Simulation summary

crystal & space group & system & method & remark & result \\
\hline
tetragonal B$_7$NP$_6$ & No. 119 & -1.5% (001) biaxial strain & r2SCAN-L & - & directionally averaged hole effective mass (harmonic mean) 0.309 mₑ \\
tetragonal uranium cobalt silicide (UCo$_5$Si$_3$) & No. 123 & +0.75% (001) biaxial strain & PBEsol+SOC & - & net magnetic moment μ 0.55 μB/atom \\
monoclinic copper(II) selenide & No. 12 & - & HSE06 & - & near-Fermi-level density of states (DOS, window half-width ≈ 0.2 eV) 0.267 states/eV per atom; mean Fermi speed 6.467 10⁵ m/s \\
trigonal molybdenum chromium aluminum carbide (Mo$_3$CrAl$_2$C$_2$) & No. 156 & +4.5% [1$\bar{1}$00]/[11$\bar{2}$0] shear strain & MS-PBEl & - & near-Fermi-level density of states (DOS, window half-width ≈ 0.2 eV) 0.585 states/eV per atom \\
C4H6N2Se3 & P21/c & on the lattice of C4H6N2S3 & r2SCAN+D3(BJ) & doubtful & directionally averaged hole effective mass (harmonic mean) 2.536 mₑ \\
tetragonal scandium tantalate & No. 88 & under 20 GPa pressure & r2SCAN & - & cell length a 4.878 Å; unit cell dimension c 10.02 Å; density 8.078 g/cc; mean NN distance 1.931 Å; mean distance between the scandium site and the 8 closest atoms 2.155 Å \\
B2 cesium bromide & - & - & HSE06 & doubtful & directionally averaged hole effective mass (harmonic mean) 1.331 mₑ \\
orthorhombic strontium lead telluride (SrPb$_2$Te$_3$) & No. 71 & - & HSE06 & - & computed minimum direct band gap 1.849 eV \\
trigonal Ru-Co-Ag-Al compound RuCoAg$_2$Al$_6$ & No. 156 & - & SG4 & - & near-Fermi-level density of states (DOS, window half-width ≈ 0.2 eV) 0.341 states/eV per atom \\
cubic Hf-Pd compound HfPd$_7$ & No. 225 & under 4.5 GPa pressure & r2SCAN & - & cell length a 7.839 Å; density 12.73 g/cc; mean NN distance 2.772 Å; shortest Hf nearest-neighbour distance 2.772 Å; maximum distance from Hf to its first-shell neighbors 2.772 Å; ΔV/V -2.208 % \\
hexagonal KCdCO$_3$H & No. 187 & - & PBEsol & - & average volume per atom 13.3 Å³ per atom \\
tetragonal Ti-Mo-Cu compound Ti$_5$MoCu$_2$ & No. 139 & - & EAM (force field) & - & lowest optical-branch frequency at the BZ center (negative for an imaginary mode) 102.2 cm^-1 \\
trigonal ruthenium iridium oxide (Ru$_2$IrO$_6$) & No. 164 & - & MACE-MPA-0 (machine-learned potential) & - & elastic stiffness coefficient c$_{44}$ 163.8 GPa; Poisson's ratio from the Hill-averaged bulk and shear moduli 0.332; v$_L$ (polycrystal) 7.162 km s⁻¹; polycrystalline transverse sound velocity 3.590 km s⁻¹; Θ$_D$ (elastic) 560.2 K \\
monoclinic gadolinium niobium selenide (GdNbSe$_4$) & No. 15 & - & SevenNet-l3i5 (machine-learned potential) & - & bulk modulus K 57 GPa \\
trigonal InSSbSe$_2$ & No. 156 & uniaxial ε_[11$\bar{2}$0] = +1%, ε$_⊥$ = 0 & HSE06+D3(BJ) & - & energy at which optical absorption first reaches 10 per micrometre 1.934 eV; R at 589 nm 45.51 %; n at 589 nm 4.964; optical constant k at λ = 589 nm 0.931; n at 193 nm 1.043; optical constant k at λ = 193 nm 1.911 \\
MoSi2 & Pnma & - & r2SCAN & - & near-Fermi-level density of states (DOS, window half-width ≈ 0.4 eV) 0.098 states/eV per atom \\